Computed values

a mean-field microkinetic model on rev-vdW-DF2 (worse than guessing on published processes) gives thermal ALD of CoAl on Al/Co-terminated CoAl(110) from Co(CO)3(NO), then AlI3, then H2 (doses: 10 Pa for 2 s then 100 Pa for 10 s then 100 Pa for 10 s, with 5 s purges) (remark: this model missed its lab check; growth from the precursor alone may be false; the model has no sink for the precursor's carbon, so any that stays limits growth; saturation is unsure, as dense layers rebuild the surface; by-products leave only because the model's crowding weakens their binding; self-limited growth, off the film's composition, with solid AlN favoured; not yet steady) a net areal density of Al atoms added per cycle at 200 °C of 0.012 atoms/nm² and a net areal density of Co atoms added per cycle at 200 °C of 0.30 atoms/nm².
a mean-field microkinetic model on rev-vdW-DF2 (worse than guessing on published processes) gives the Al3Ti film grown by thermal ALD from successive TiI4, Al(CH3)3 and H2 exposures, in that order, on Al-terminated Al3Ti(110) (doses: 10 Pa for 2 s then 100 Pa for 10 s then 100 Pa for 10 s, with 5 s purges) (remark: this model missed its lab check; saturation is unsure, as dense layers rebuild the surface; etching, with solid TiC favoured; that may be false, as this functional puts deposition too far uphill; the amount may depend on the film's assumed reach) a net areal density of Al atoms added per cycle at 300 °C of -0.72 atoms/nm² and a net areal density of Ti atoms added per cycle at 300 °C of -0.24 atoms/nm².
a mean-field microkinetic model on optB88-vdW//rev-vdW-DF2 (worse than guessing on published processes) predicts that thermal ALD of TiAl on Al-terminated γ-TiAl(110) from Ti(N(CH3)2)2Cl2, then Al(CH3)3, then H2 (doses: 10 Pa for 2 s then 100 Pa for 10 s then 100 Pa for 10 s, with 5 s purges) (remark: this model missed its lab check; growth from the precursor alone may be false; the model has no sink for the precursor's carbon, so any that stays limits growth; saturation is unsure, as dense layers rebuild the surface; no growth of TiAl, with solid AlN favoured; that may be false, as this functional puts deposition too far uphill; not yet steady) has a net areal density of Al atoms added per cycle at 400 °C of 0.47 atoms/nm² and a net areal density of Ti atoms added per cycle at 400 °C of 0.00 atoms/nm².
a mean-field microkinetic model on rev-vdW-DF2 (worse than guessing on published processes) predicts that thermally activated (plasma-free) ALD of RhAl on RhAl(110) exposing both Al and Rh, half-cycles in the order Rh(CH$_{2}$CHCH$_{2}$)(CO)$_{2}$, Al(CH$_{3}$)$_{3}$ (doses: 10 Pa for 2 s then 100 Pa for 10 s, with 5 s purges) (remark: this model missed its lab check; the model has no sink for the precursor's carbon, so any that stays limits growth; growth, off the film's composition, with solid C favoured; the co-reactant alone keeps depositing its own metal) has a net areal density of Al atoms added per cycle at 400 °C of 1.7 atoms/nm² and a net areal density of Rh atoms added per cycle at 400 °C of 0.66 atoms/nm².